First-principles data

* dehydrated a-SiO₂ (strained, exposed Si sites, 1.4 free OH nm⁻²), C atom (bonded to 3 H and C; 3.6 Å above the adsorbate-free surface's top heavy atom) of intact adsorbed AlEt3, coverage 0.69 per nm²: r2SCAN ΔSCF on r2SCAN+rVV10 geometries (remark: not checked against measurements; one small patch, and a learned potential made the glass; the surface is metastable, as it has a lower form; at best metastable, as a reacted form is lower) shift in carbon 1s binding energy from that of carbon bonded to 3 H and one C in the gas-phase AlEt3 monomer -0.82 eV, initial-state component of the C 1s core-level binding energy shift, referenced to C bonded to 3 H and C in isolated gas-phase AlEt3 -0.33 eV, final-state part of the C 1s XPS binding-energy shift relative to C bonded to 3 H and C in isolated AlEt3 -0.49 eV
* Si(100)-(2×1), with one Cl on each dimer atom, C atom (in C7H6O; bonded to H and 2 C; one of 5 alike) of reacted benzaldehyde (inserted into a surface Si-Si bond), coverage 0.85 per nm²: PBEsol ΔSCF on r2SCAN+rVV10 geometries (remark: not checked against measurements; other products may be lower) core-level C 1s binding-energy shift (relative to C bonded to H and 2 C in gaseous benzaldehyde, a mean over 5 such atoms) -1.37 eV
* hydroxylated α-Al₂O₃ (0001) facet with bridge-bonded OH at a surface concentration of 15.3/nm², C atom (bonded to 3 C; 3.8 Å above the adsorbate-free surface's top heavy atom) of intact adsorbed Mg(EtCp)2, coverage 0.73 per nm²: r2SCAN ΔSCF on r2SCAN+rVV10 geometries (remark: not checked against measurements; partly dissociated, with a bond stretched by over 18%) core-level C 1s binding-energy shift (relative to C bonded to 3 C and Mg in gaseous Mg(EtCp)2) -3.11 eV, initial-state part of the C 1s shift (relative to C bonded to 3 C and Mg in gaseous Mg(EtCp)2) -2.24 eV, final-state (screening) part of the C 1s shift (relative to C bonded to 3 C and Mg in gaseous Mg(EtCp)2) -0.87 eV
* F-terminated amorphous HfO₂ (6.7 F nm⁻²), C atom (bonded to 2 H, C and Al; C-C 1.54 Å, C-Al 1.96 Å) of intact adsorbed AlEt3, coverage 0.84 per nm²: PBEsol ΔSCF on r2SCAN+rVV10 geometries (remark: not checked against measurements; one small patch, and a learned potential made the glass; the surface is metastable, as it has a lower form) C 1s binding energy shift relative to C bonded to 2 H, C and Al in gas-phase triethylaluminum -0.88 eV
* hydroxylated wurtzite ZnO(10-10) bearing terminal OH, bridging OH and H₂O at 3.0, 3.0 and 3.0 per nm² respectively, C atom (in C5H7O2; bonded to H and 2 C) of reacted acetylacetone (enol) (split into C5H7O2 (on Zn) and H (on O)), coverage 0.75 per nm²: HSE06 ΔSCF on r2SCAN+rVV10 geometries (remark: not checked against measurements; other products may be lower) C 1s BE shift (ref. C bound to H and 2 C in Hacac vapor) -1.18 eV
* clean Ru(0001), C atom (bonded to H and 2 C, and to Ru of the surface; one of 3 alike) of intact adsorbed aniline, coverage 0.99 per nm²: r2SCAN ΔSCF on r2SCAN+rVV10 geometries (remark: not checked against measurements) core-level C 1s binding-energy shift (relative to C bonded to H and 2 C in gaseous aniline, a mean over 3 such atoms, after adding the adsorbate-free surface's work function) -0.21 eV, initial-state part of the C 1s shift (relative to C bonded to H and 2 C in gaseous aniline, a mean over 3 such atoms, after adding the adsorbate-free surface's work function) 2.41 eV, final-state (screening) part of the C 1s shift (relative to C bonded to H and 2 C in gaseous aniline, a mean over 3 such atoms, after adding the adsorbate-free surface's work function) -2.62 eV
* clean Co(0001), C atom (bonded to H and 2 C, and to 2 Co of the surface; one of 2 alike) of intact adsorbed (benzene)(1,3-cyclohexadiene)ruthenium, coverage 1.19 per nm²: r2SCAN ΔSCF on r2SCAN+rVV10 geometries (remark: not checked against measurements; partly dissociated, with a bond stretched by over 18%) core-level C 1s binding-energy shift (relative to C bonded to H, 2 C and Ru in gaseous Ru(C6H6)(chd), C-C 1.42 to 1.43 Å, C-Ru 2.13 Å, after adding the adsorbate-free surface's work function) -0.68 eV, initial-state part of the C 1s shift (relative to C bonded to H, 2 C and Ru in gaseous Ru(C6H6)(chd), C-C 1.42 to 1.43 Å, C-Ru 2.13 Å, after adding the adsorbate-free surface's work function) 2.04 eV, final-state (screening) part of the C 1s shift (relative to C bonded to H, 2 C and Ru in gaseous Ru(C6H6)(chd), C-C 1.42 to 1.43 Å, C-Ru 2.13 Å, after adding the adsorbate-free surface's work function) -2.72 eV
* clean RuAl(110), C atom (bonded to H, 2 C and Ru; C-C 1.42 to 1.43 Å, C-Ru 2.22 Å; one of 3 alike) of intact adsorbed Ru(EtCp)2, coverage 1.00 per nm²: PBEsol ΔSCF on r2SCAN+rVV10 geometries (remark: not checked against measurements; partly dissociated, with a bond stretched by over 18%; at best metastable, as a reacted form is lower; a charge-transfer final state, so the main line may lie higher) core-level C 1s binding-energy shift (relative to C bonded to H, 2 C and Ru in gaseous Ru(EtCp)2, a mean over 3 such atoms, after adding the adsorbate-free surface's work function) -0.23 eV